{"formula": "As₂In₂KORb", "sg": "#8", "xc": "TASK", "remark": "doubtful", "mh* (harmonic average over directions) [m₀]": 0.657}
{"formula": "ordered Hg₀.₂₅Cd₀.₇₅Se₀.₂₅Te₀.₇₅", "sg": "#160", "xc": "SevenNet-0 (machine-learned potential)", "remark": "without LO-TO splitting", "highest Γ-point phonon frequency [1/cm]": 163}
{"formula": "MoS₄Se₂Te₂Zr₃", "sg": "#1", "xc": "MS0", "remark": "doubtful: it includes the strain energy of another functional's geometry", "mixing energy relative to Mo₂S₂SeTe and Zr₂S₂SeTe in the Cm structure [meV atom⁻¹]": 56.43}
{"formula": "ZnCd5Se6", "sg": "C2", "xc": "Stillinger-Weber (force field)", "mixing energy relative to ZnSe and CdSe in the P6222 structure [meV atom⁻¹]": 5.849}
{"formula": "intermetallic MoRu₂", "sg": "#194", "xc": "DFT-r2SCAN", "basal-plane resistivity due to electron-phonon scattering at room temperature [μΩ·cm]": 16.18, "phonon-limited resistivity along the c axis at room temperature [μΩ·cm]": 20.85, "electron-phonon coupling constant λ": 0.777, "average distance an electron travels between collisions at room temperature [nm]": 4.421}
{"formula": "AgCdCuGeS₄", "sg": "#82", "xc": "DFT-PBEsol", "θD from the mean sound velocity [K]": 265.5}
{"formula": "Mg3Pb4S7", "sg": "R-3m", "case": "+1.5% uniaxial strain along [0001]", "xc": "r²SCAN+SOC", "theoretical energy band gap [eV]": 0.00}
{"formula": "TlInCl₃ (thallium indium chloride)", "sg": "#146", "xc": "SevenNet-0 (machine-learned potential)", "remark": "without LO-TO splitting", "highest Γ-point phonon frequency [1/cm]": 229}
{"formula": "In2GaAlAs4", "sg": "Cm", "xc": "DFT-PBEsol", "mean atomic volume [Å3/atom]": 25.4}
{"formula": "ZrMoS₄ (zirconium molybdenum sulfide)", "sg": "#6", "xc": "PBEsol+DMFT", "maximum long-time d-shell magnetic moment in the paramagnetic phase [μ_B]": 0.310, "largest instantaneous d-shell moment m_inst [μ_B]": 1.772, "quasiparticle mass enhancement": 1.139}
{"formula": "ordered Ag₂PtIn₀.₅Al₀.₅", "sg": "#187", "xc": "PET-OMAD-S (machine-learned potential)", "formation enthalpy [eV atom⁻¹]": -0.17}
{"formula": "InGa4PAs4", "sg": "R3m", "xc": "DFT-PBEsol", "remark": "without LO-TO splitting", "highest Γ-point phonon frequency [1/cm]": 328}
{"formula": "intermetallic Mo₂Ag₂Cu", "sg": "#107", "case": "4 GPa", "xc": "PET-OMat-S (machine-learned potential)", "lowest q = 0 optical phonon frequency ν_opt (minus sign if imaginary) [1/cm]": 77.98}
{"formula": "PtAg3", "sg": "Pm-3m", "xc": "DFT-PBEsol", "remark": "doubtful", "electronic DOS in a window of about ±0.2 eV centered on the Fermi energy [states/eV per atom]": 0.298}
{"formula": "KAgZrF₆ (potassium silver zirconium fluoride)", "sg": "#149", "case": "20 GPa", "xc": "DFT-HSE06", "theoretical energy band gap [eV]": 4.29}
{"formula": "SrMoSe4", "sg": "I41/a", "xc": "SOGGA11", "remark": "doubtful", "average high-frequency dielectric constant": 8.362, "static refractive index n(0) averaged over directions": 2.892}
{"formula": "Tl₂BaSn₂Te₄ (thallium barium tin telluride)", "sg": "#12", "xc": "MACE-MPA-0 (machine-learned potential)", "remark": "without LO-TO splitting", "highest Γ-point phonon frequency [1/cm]": 138}
{"formula": "ScInS₂ (scandium indium sulfide)", "sg": "#194", "case": "(0001) plane strained biaxially by -4.5%, remaining dimensions unchanged", "xc": "N12", "ΔE vs. the undeformed cell [meV atom⁻¹]": 37.60, "average in-plane stress (tensile positive) [GPa]": -6.575}
{"formula": "Cd2B", "sg": "P-3m1", "xc": "SevenNet-0 (machine-learned potential)", "remark": "doubtful: it relaxed to a cell whose proportions differ from the given one's by over 8%", "formation enthalpy [eV atom⁻¹]": 0.30}
{"formula": "CGa₂O", "sg": "#122", "xc": "WC", "remark": "doubtful: it includes the strain energy of another functional's geometry", "formation enthalpy [eV atom⁻¹]": -0.56}
{"formula": "CuGaSe₂ (copper gallium selenide)", "sg": "#6", "case": "0.5 GPa", "xc": "HSE06+D3(BJ)", "remark": "doubtful", "theoretical minimum direct band gap [eV]": 0.892, "measured": "CuGaSe2 (chalcopyrite, I-42d) at ambient pressure: band gap 1.7 eV (298 K)"}
{"formula": "SrPt4O8", "sg": "R-3m", "xc": "DFT-r2SCAN", "electronic DOS in a window of about ±0.4 eV centered on the Fermi energy [states/eV per atom]": 0.668}
{"formula": "Y₂AlSi₂ (yttrium aluminum silicide)", "sg": "#71", "xc": "DFT-r2SCAN", "electron-phonon coupling constant λ": 0.399, "average distance an electron travels between collisions at room temperature [nm]": 7.374}
{"formula": "intermetallic MoPt₂Cu", "sg": "#123", "xc": "PET-OMat-S (machine-learned potential)", "B0 [GPa]": 208}
{"formula": "L11 PdPt", "sg": "R-3m", "xc": "DFT-HSE06", "theoretical energy band gap [eV]": 0.00}
{"formula": "CaAl2GaSi", "sg": "I4mm", "xc": "LDA (VWN)", "theoretical energy band gap [eV]": 0.00}
{"formula": "ZrPdP (zirconium palladium phosphide)", "sg": "#189", "xc": "PET-OMat-S (machine-learned potential)", "formation enthalpy [eV atom⁻¹]": -1.10}
{"formula": "Pb₂SSb₂Te₄", "sg": "#160", "xc": "rVV10", "arithmetic mean of the Voigt and Reuss shear moduli [GPa]": 9.07, "Young's modulus (Voigt–Reuss–Hill average) [GPa]": 24.95, "elastic tensor component C11 [GPa]": 57.45, "elastic tensor component C12 [GPa]": 25.75, "elastic tensor component C13 [GPa]": 23.64}
{"formula": "intermetallic WCo₄Al₃", "sg": "#139", "case": "at the lattice parameters of WRu₄Al₃", "xc": "DFT-HSE06", "theoretical energy band gap [eV]": 0.00}
{"formula": "BeHgS₂ (beryllium mercury sulfide)", "sg": "#122", "xc": "DFT-PBEsol", "B0 [GPa]": 77}
{"formula": "CsK3Cu3Ag", "sg": "Pmm2", "xc": "DFT-PBEsol", "electronic DOS in a window of about ±0.4 eV centered on the Fermi energy [states/eV per atom]": 0.369, "largest normal-mode wavenumber at the simulation cell's Brillouin-zone center [1/cm]": 241.3, "mixing energy relative to Cs₄Cu₃Ag and K₄Cu₃Ag in the Pmm2 structure [meV atom⁻¹]": 6.386}
{"formula": "intermetallic AgSn₄", "sg": "#68", "xc": "DFT-PBEsol", "mean atomic volume [Å3/atom]": 25.0}